Formula, Case, Theory, Remark, "log10 of the net turnover frequency in s⁻¹ at 150 °C, neglecting competing reactions", "log10 of the net turnover frequency in s⁻¹ at 250 °C, neglecting competing reactions", "log10 of the net turnover frequency in s⁻¹ at 350 °C, neglecting competing reactions"
"SiO₂ (amorphous, dried, strained exposed Si, 1.4 free OH/nm²)", "reaction [C4H9S]* + Hf(NMe2)4 → NMe2* + [C4H9S]Hf(NMe2)3 (Hf(NMe2)4 = tetrakis(dimethylamido)hafnium) at a full inhibitor layer of butanethiol (bound by BuSH → C4H9S* + H*; 0.7 per nm²), surface cell area 1.45 nm², p = 10 Pa", transition-state theory on HSE06-D3(BJ)//r2SCAN+rVV10, not checked against measurements; an unconfirmed saddle; one patch of a glass that a learned potential made; the separated products may be too high; the slab has a lower form; with estimated vibrations, -7.3, -4.4, -4.8